Computed values

La-Cu-In compound LaCu2In2 [P2_1/m], spin-unpolarized by r2SCAN+rVV10 -> heat of formation -0.4 eV atom⁻¹
Ba3Cr2S6 [R-3c] by r²SCAN -> heat of formation -1.8 eV atom⁻¹
Y4Zr3O12 [P-1] by r²SCAN -> heat of formation -3.8 eV atom⁻¹
strontium lanthanum telluride SrLa3Te4 [Cmmm] by r²SCAN -> heat of formation -1.9 eV atom⁻¹
nickel oxide Ni37O40 [I4/mmm] by r2SCAN+U -> heat of formation -1.2 eV atom⁻¹
strontium zirconium niobium oxide Sr2ZrNb4O9 [P4/mmm] by r²SCAN -> heat of formation -2.9 eV atom⁻¹
Na2PdSe2 [Cmc21] by r²SCAN -> heat of formation -1.0 eV atom⁻¹
wurtz-stannite Ag2HgGeS4 [Pmn2_1] by HSE06 -> heat of formation -0.3 eV atom⁻¹
Sc-Cu-Al compound Sc2Cu5Al5 [Pmmm] by r²SCAN -> heat of formation -0.4 eV atom⁻¹
Y5As4S [Immm] by r²SCAN -> heat of formation -1.9 eV atom⁻¹
rock salt scandium arsenide [Fm-3m] by r2SCAN+rVV10 -> heat of formation -1.6 eV atom⁻¹ [observed: formation enthalpy = -1.39 eV/atom (298 K)]
alpha-BaTi(PO4)2 by r2SCAN+U -> heat of formation -3.0 eV atom⁻¹
Rh2In2Sn [P-3m1] by r2SCAN+rVV10 -> heat of formation -0.5 eV atom⁻¹
ordered Mg0.5Zn0.5Co2 [F-43m] by r²SCAN -> heat of formation 0.1 eV atom⁻¹
holmium rhodium arsenide Ho2Rh12As7 [P-3] by r²SCAN -> heat of formation -0.8 eV atom⁻¹
clinokurchatovite (CaMgB2O5) by HSE06 -> heat of formation -2.8 eV atom⁻¹